amorphous InGaZnO4, O atom (bonded to 2 In and 1 Ga; 3.45 Å from the defect) at interstitial H (charge -1; as a hydroxyl; nearest metals In at 2.6 Å, Zn at 2.6 Å, Ga at 2.7 Å, In at 2.7 Å and In at 2.7 Å) by LAK on r²SCAN geometries (remark: such values missed their lab check; a learned potential made the glass; metals trap two of the electrons, and in HSE06 such forms are almost never as stable as charge +1) -> oxygen-17 quadrupolar coupling C_Q 5.64 MHz
(101) surface of α-cristobalite SiO2 with a single-silanol density of 4.9 nm⁻², ordered monolayer of the aminosilane C15H35NOSi (O-H* + R-SiMe2(NMe2) → O-SiMe2R* + HNMe2, R = 11-hydroxyundecyl), Γ = 2.45 molecules nm⁻², 2/cell by BEEF-vdW on rev-vdW-DF2 geometries (remark: this kind of calculation missed its lab check; such changes were mostly too negative) -> change in work function after coating, taken as the vacuum-level step with band bending neglected -0.51 eV
1,3-CHD/Ru(10-11), chd: 1,3-cyclohexadiene by detailed balance with unit sticking on optB88-vdW//rev-vdW-DF2 (remark: the same calculation in rev-vdW-DF2 missed its lab check on binding energies; some starts fell apart, so it may be short-lived) -> base-10 logarithm of the desorption rate constant in s⁻¹ at 200 °C -8.4, base-10 logarithm of the desorption rate constant in s⁻¹ at 300 °C -3.7, base-10 logarithm of the desorption rate constant in s⁻¹ at 400 °C -0.4
wurtzite AlN with Zr on 6.25% of the cation sites and compensating vacancies on 2.08% of the cation sites, (0001) film at -2% biaxial strain, one quasi-random Al44Zr3N48 cell by r2SCAN (remark: the same calculation in r2SCAN+rVV10 missed its lab check) -> thickness-mode electromechanical coupling coefficient kt² 10.0 %
amorphous HfO2 with 6.7×10¹⁴ OH/cm², reaction [C6H13S]* + Hf(NMe2)4 → NMe2* + [C6H13S]Hf(NMe2)3 (Hf(NMe2)4 = tetrakis(dimethylamido)hafnium) at a full inhibitor layer of hexanethiol (bound by HexSH + OH* → C6H13S* + H2O; 4.2 per nm²), less one molecule per cell,, cell footprint 1.19 nm² by optB88-vdW//r²SCAN+rVV10 (remark: not checked against measurements; one patch of a glass that a learned potential made; the separated products may be too high) -> overall energy change of reaction from isolated reactants to isolated products 0.10 eV
diamond cubic Si [Fd-3m], interstitial Ar, neutral, 1e20 defects/cm³ by HSE06 (partly with r²SCAN force constants) + T-matrix and Boltzmann transport (remark: the same calculation in r2SCAN missed its lab check) -> defect contribution to the mean phonon scattering rate at 1 THz 0.12 ns⁻¹, defect contribution to the mean phonon scattering rate at 1.5 THz 0.68 ns⁻¹, defect contribution to the mean phonon scattering rate at 2 THz 2.8 ns⁻¹, defect contribution to the mean phonon scattering rate at 3 THz 41 ns⁻¹, defect contribution to the mean phonon scattering rate at 4 THz 120 ns⁻¹, defect contribution to the mean phonon scattering rate at 6 THz 160 ns⁻¹
bare Mo(110), Ru atom (bonded to 7 C, and to Mo of the surface) of intact adsorbed tricarbonyl(1,3-cyclohexadiene)ruthenium, coverage 0.89 per nm² by RPBE ΔSCF on r²SCAN+rVV10 geometries (remark: not checked against measurements; less sure for a transition metal in a compound) -> core-level Ru 3d5/2 binding-energy shift (relative to Ru bonded to 7 C in gaseous Ru(chd)(CO)3, after adding the adsorbate-free surface's work function) -2.12 eV
amorphous Si3N4 with surface densities of 4.3 NH2 and 4.3 NH per nm², butanethiol adsorbed, cell footprint 1.16 nm² by r²SCAN+rVV10 (remark: one patch of a glass that a learned potential made; the slab has a lower form) -> change in the cell's dipole moment on adsorption (positive if its positive end points outward) -0.15 e Å, ZPE correction to the adsorption energy 0.04 eV, entropy change on adsorption (harmonic approximation, 250 °C, 1 bar) -176 J/(mol K)
TiSi2 (titanium disilicide) [Fddd], vanadium substitutional on Si, lattice parameters ordered a < b < c by r2SCAN -> relaxation volume in a 192-site supercell 3.1 Å³, nearest defect atom–Ti distance 2.56 angstrom, off-center displacement of the V defect atom 0.23 angstrom, QTAIM charge of the V defect atom 0.52 e
bare (0001) surface of α-Al2O3, reaction HfCl3* → HfCl2* + Cl* (further dissociation; following HfCl4 → HfCl3* + Cl*; the grafted Hf is bonded to three O of the surface), cell cross-section 1.37 nm² parallel to the surface by r²SCAN+rVV10 (remark: not checked against measurements; the initial surface has a lower form) -> ΔrE 1.17 eV, E_rxn to the product, at the best site located -0.53 eV
wurtzite Al0.67Sc0.33N with Hf on 12.5% of the cation sites and compensating vacancies on 4.17% of the cation sites, stress-free, one quasi-random Al24Sc16Hf6N48 cell by r²SCAN+rVV10 -> ε⊥^S (static, E ⊥ c) 10.16, ε∥(0) for E ∥ c at fixed strain 19.16
Nb (columbium) [Im-3m], Nb-site Rh at the energy barrier top for 1/2[1-11] shear on (110) by r2SCAN -> Bader charge of Rh at the site nearest the fault plane -1.52 e, shortest interatomic distance from Rh at the site adjacent to the fault plane (closest site) 2.708 angstrom, net atomic charge of Rh from Bader analysis, far from the fault -1.51 e, nearest-neighbor distance of Rh far from the fault 2.826 angstrom, relaxation volume Ω_rel in the bulk-like region distant from the fault -5.6 Å³